Computed values

Formula & Symmetry & Theory & Bulk modulus [GPa] \\
\hline
NaAgGaAlO$_{4}$ & I$\bar{4}$, no. 82 & MACE-MPA-0 (machine-learned potential) & 85 \\
SnSi$_{7}$C$_{8}$ & Fmm2, no. 42 & PET-OMat-S (machine-learned potential) & 192 \\
CaRuGa2 & R-3m & GGA-PBEsol & 76 \\
CrPS4 & C2/m & rVV10 & 34 \\
HgZn$_{4}$SeTe$_{4}$ & Cm, no. 8 & Stillinger-Weber (force field) & 57 \\
Fr$_{3}$Y$_{2}$LuS$_{6}$ & C2/m, no. 12 & PET-MAD-S 1.6+D3(BJ) (machine-learned potential) & 43 \\
TaVFe & Imma & GGA-PBEsol & 248 \\
BaYLiSe3 & P21/m & GGA-PBEsol & 44 \\
Rb$_{2}$Li$_{4}$Ac$_{2}$BiSb$_{3}$ & Cm, no. 8 & GGA-PBEsol & 25 \\
Al$_{2}$PAs & I$\bar{4}$2d, no. 122 & HSE06 & 84 \\
LaCo$_{2}$Ga$_{5}$ & Immm, no. 71 & PET-OMat-S (machine-learned potential) & 85 \\
Ag$_{5}$Pd$_{3}$ & C2/m, no. 12 & PET-MAD-S 1.6 (machine-learned potential) & 112 \\
PbZnTe$_{2}$ & R3m, no. 160 & rVV10 & 24 \\
LaRhAgGa2 & P4/nmm & PET-OMAD-S (machine-learned potential) & 81 \\
PtPdTe$_{2}$Se$_{2}$ & Pc, no. 7 & SevenNet-0 (machine-learned potential) & 78 \\
W$_{2}$Sn$_{2}$TeS$_{7}$ & P1, no. 1 & r2SCAN+rVV10 & 34 \\